Calculated properties

gallium arsenide (GaAs), substitutional Mn on the Ga site, charge 0, spin 2, about C3v symmetry, nucleus: As with 3 Ga at 2.43 to 2.44 Å and 1 Mn at 2.50 Å, 2.5 Å from the atom with the most spin, mean of 3 alike; r2SCAN on HSE06 geometries (remark: the isotropic part lacks core polarization; in a test radical the isotropic part was over 25% off the all-electron value); Fermi contact hyperfine constant of ⁷⁵As 9.76 MHz; ⁷⁵As dipolar hyperfine coupling A_dip (A∥ = A_iso + 2A_dip) -2.89 MHz
solid La(thd)3(bipy), molecular crystal, SG P-1, 2 f.u./primitive cell, hypothetical packing modeled on the Dy analog; rev-vdW-DF2; ρ 1.299 g/cc; frequency of the lowest optical mode at the Γ point 27 cm^-1
amorphous In-Ga-Zn oxide (In:Ga:Zn = 3:1:1), O atom (bonded to 1 In and 2 Ga; to 2 In and 2 Ga without the defect; 3.22 Å from the defect) at an O vacancy with one H 2.7 Å away (charge -1; as H on metal; the missing O was bonded to 2 In and 1 Ga; the metals nearest to the vacant site are In at 1.5 Å, Ga at 1.7 Å, In at 2.9 Å, Zn at 3.2 Å and In at 3.3 Å); HSE06 on r2SCAN geometries (remark: such values missed their lab check; a learned potential made the glass; metals trap two of the electrons, and in HSE06 such forms are almost never as stable as charge +1; includes a lasting rearrangement of the glass); ¹⁷O C_Q 5.00 MHz
niobium nitride (Nb2N) (P-31m), Pt diffusion by exchange with a vacancy, on the Nb sublattice, in a pair with one Nb vacancy; PBEsol on r2SCAN geometries (remark: not checked against measurements; activation energies built on it missed their lab check); barrier to migration parallel to the (001) plane 3.06 eV; upper-bound activation energy for migration in three dimensions 3.14 eV; maximum saddle-point energy of the dopant-moving jumps, with the lowest dopant–vacancy pair as zero 0.91 eV
Fe (Im-3m), interstitial Cl (Cl_i) diffusion, spin-polarized, FM order; PBEsol + harmonic transition-state theory on rescaled RPBE geometries and vibrations (remark: not checked against measurements; the small cell strains the interstitial, raising its energy; the small cell strains the saddle, raising its energy; most of the impurity would be trapped at vacancies, so a measured diffusivity would be lower); log10 diffusivity (m²/s, T = 100 °C) -7.7; log10 diffusivity (m²/s, T = 400 °C) -7.5; log10 diffusivity (m²/s, T = 800 °C) -7.4; diffusion activation energy Q (from the slope of the Arrhenius plot at 400 °C) 0.03 eV; log₁₀ of the diffusivity prefactor in m²/s at 400 °C -7.3
inward diffusion of O at the Si-terminated ZrSi2(021) surface, axes c < a < b, the most weakly bound atom of an adsorbed layer of 9.8 O atoms/nm² (6 per cell), with the others left on the surface, from its most stable site up to 2.58 Å deep to that 2.58 to 5.16 Å deep; BEEF-vdW on rescaled rev-vdW-DF2 geometries (remark: not checked against measurements; metastable, as a structure with a displaced host atom lies lower); overall barrier height excluding zero-point energy 2.59 eV
the aqueous cleavage of the Si-Cl bond of Si(SiH3)3-Cl (a cluster model of silicon after a halogen's etch) by OH⁻, 1 further explicit water, etchant at 1 mol/L, direct path with no adduct; DLPNO-CCSD(T)/CBS//B3LYP-D4 plus ωB97M-V/SMD solvation (remark: this method missed its lab check; the change with temperature is unreliable; rough, as its top isn't a saddle; with so few waters the barrier may be far off); log10 of the reaction rate per bond in 1/s from the Eyring equation at 80 °C with 1 M etchant 6.8
8-formula-unit SrZrO3 perovskite supercell with 6 Hf substituted for Zr, single SQS cell clamped at its stress-free shape and volume, P21/m space group, pseudocubic setting with a ≤ b ≤ c, one domain, T = 0 K; PBEsol (remark: the same calculation in r2SCAN+rVV10 missed its lab check); average static dielectric constant 31.6; εa(0) 33.3; b-axis static dielectric constant 30.6; static εr along c 30.9